DFT results

With r2SCAN+rVV10, we obtain for a loss peak (mostly the antisymmetric deformation of CH3 bonded to N; the higher in wavenumber of 2 such) in the infrared difference spectrum (after less before, reacting groups only, field normal to the surface, 20 cm-1 line width) of the step O-H* + O-Hf(C5H5)(NMe2)2* → (O)2Hf(C5H5)(NMe2)* + HNMe2 (earlier: HfCp(NMe2)3 binds at O-H and loses NMe2 as HNMe2) on amorphous SiO2 with 4.1 OH/nm² (1.5 nm² supercell) (remark: not checked against measurements; one small patch, and a learned potential made the glass; the product may have lower forms) a loss of infrared intensity per cell, expressed as that of a single line of equal height of 6.5 km/mol.